Computed values

With PET-OMat-S (machine-learned potential), we obtain for Cs2ZnSnTe4 [I-42m] a C44 of 5.08 GPa, a VRH Poisson's ratio of 0.262, a longitudinal sound speed in the polycrystalline material of 2.199 km s⁻¹, a S-wave velocity of the polycrystalline material of 1.248 km s⁻¹ and a θD from the mean sound velocity of 120.3 K.
Calculations on tetragonal CaCuCl4 [I4/mcm] with PET-OMat-S (machine-learned potential) yield a C44 of 8.69 GPa, a highest Γ-point phonon frequency of the simulation cell of 275.6 1/cm, a VRH Poisson's ratio of 0.347, a longitudinal sound speed in the polycrystalline material of 4.446 km s⁻¹, a S-wave velocity of the polycrystalline material of 2.152 km s⁻¹ and a θD from the mean sound velocity of 252.0 K.
With PBEsol, we obtain for rhombohedral CsCO3 [R-3c] a C44 of 4.59 GPa, a VRH Poisson's ratio of 0.379, a longitudinal sound speed in the polycrystalline material of 2.532 km s⁻¹, a S-wave velocity of the polycrystalline material of 1.119 km s⁻¹ and a θD from the mean sound velocity of 132.2 K.
Calculations on BaRhPt2Ga4 [R-3m] with MACE-MPA-0 (machine-learned potential) yield a C44 of 39.46 GPa, a VRH Poisson's ratio of 0.314, a longitudinal sound speed in the polycrystalline material of 3.609 km s⁻¹, a S-wave velocity of the polycrystalline material of 1.879 km s⁻¹ and a θD from the mean sound velocity of 231.5 K.
With PET-OMat-S (machine-learned potential), we obtain for rhombohedral La2Rh [R-3m] a C44 of 15.01 GPa, a VRH Poisson's ratio of 0.279, a longitudinal sound speed in the polycrystalline material of 2.298 km s⁻¹, a S-wave velocity of the polycrystalline material of 1.272 km s⁻¹ and a θD from the mean sound velocity of 132.0 K.
Calculations on PtPd2Te6 [R-3] with PET-MAD-S 1.6 (machine-learned potential) yield a C44 of 22.18 GPa, a VRH Poisson's ratio of 0.265, a longitudinal sound speed in the polycrystalline material of 2.894 km s⁻¹, a S-wave velocity of the polycrystalline material of 1.636 km s⁻¹ and a θD from the mean sound velocity of 183.6 K.
With PET-OMat-S (machine-learned potential), we obtain for hexagonal AuZn5 [P-62m] a C44 of 33.42 GPa and a VRH Poisson's ratio of 0.362.
Calculations on tetragonal Ca2MgRh2 [P4/mbm] with SevenNet-0 (machine-learned potential) yield a C44 of 20.50 GPa, a VRH Poisson's ratio of 0.392, a longitudinal sound speed in the polycrystalline material of 4.209 km s⁻¹, a S-wave velocity of the polycrystalline material of 1.775 km s⁻¹ and a θD from the mean sound velocity of 213.4 K.
Calculations on rhombohedral HgGa4Sb4Te [R3m] with SevenNet-l3i5 (machine-learned potential) yield a C44 of 13.64 GPa, a VRH Poisson's ratio of 0.250, a longitudinal sound speed in the polycrystalline material of 2.813 km s⁻¹, a S-wave velocity of the polycrystalline material of 1.623 km s⁻¹ and a θD from the mean sound velocity of 170.8 K.
With PET-OMAD-S (machine-learned potential), we obtain for tetragonal Sc5AuAl4 [P4/mmm] a C44 of 80.04 GPa, a VRH Poisson's ratio of 0.280, a longitudinal sound speed in the polycrystalline material of 5.347 km s⁻¹, a S-wave velocity of the polycrystalline material of 2.954 km s⁻¹ and a θD from the mean sound velocity of 368.9 K.
With PET-OMat-S (machine-learned potential), we obtain for rhombohedral SrCa3Hf4Sb8 [R-3m] a C44 of 44.19 GPa, a highest Γ-point phonon frequency of the simulation cell of 182.2 1/cm, a formation energy referenced to the R-3m phases of CaHfSb2 and SrHfSb2 of 4.349 meV atom⁻¹, a VRH Poisson's ratio of 0.294, a longitudinal sound speed in the polycrystalline material of 3.656 km s⁻¹ and a S-wave velocity of the polycrystalline material of 1.975 km s⁻¹.
With EAM (force field), we obtain for Ag3Cu2Al3 [R3m] a C44 of 31.37 GPa, a VRH Poisson's ratio of 0.353, a longitudinal sound speed in the polycrystalline material of 4.664 km s⁻¹, a S-wave velocity of the polycrystalline material of 2.220 km s⁻¹ and a θD from the mean sound velocity of 296.4 K.
Calculations on hexagonal Lu2O2Se [P6_3/mmc] with MACE-MPA-0 (machine-learned potential) yield a C44 of 70.83 GPa, a VRH Poisson's ratio of 0.262, a longitudinal sound speed in the polycrystalline material of 4.717 km s⁻¹, a S-wave velocity of the polycrystalline material of 2.679 km s⁻¹ and a θD from the mean sound velocity of 351.1 K.
Calculations on tetragonal AgCuIn4 [P4/mmm] with SevenNet-l3i5 (machine-learned potential) yield a C44 of 9.01 GPa, a VRH Poisson's ratio of 0.410, a longitudinal sound speed in the polycrystalline material of 2.889 km s⁻¹, a S-wave velocity of the polycrystalline material of 1.126 km s⁻¹ and a θD from the mean sound velocity of 132.1 K.
With SevenNet-l3i5 (machine-learned potential), we obtain for rhombohedral SrPdF6 [R-3m] a C44 of 20.86 GPa, a VRH Poisson's ratio of 0.391, a longitudinal sound speed in the polycrystalline material of 3.767 km s⁻¹, a S-wave velocity of the polycrystalline material of 1.593 km s⁻¹ and a θD from the mean sound velocity of 223.2 K.
With MACE-MPA-0 (machine-learned potential), we obtain for Zr3Ru3Ge2Si [P-62m] a C44 of 119.6 GPa, a highest Γ-point phonon frequency of the simulation cell of 386.8 1/cm, a VRH Poisson's ratio of 0.314, a longitudinal sound speed in the polycrystalline material of 6.169 km s⁻¹, a S-wave velocity of the polycrystalline material of 3.213 km s⁻¹ and a θD from the mean sound velocity of 421.4 K.